DFT results

the francium cesium platinum hydride Fr3CsPt2H4 in Amm2 (ε_biax = +1.5% in the (100) plane) was studied in HSE06 (remark: without LO-TO splitting), where its highest zone-center phonon frequency equals 1941 cm⁻¹.
CaScPt2 intermetallic in Amm2 was studied in r2SCAN, where its volume equals 20.4 Å³ per atom.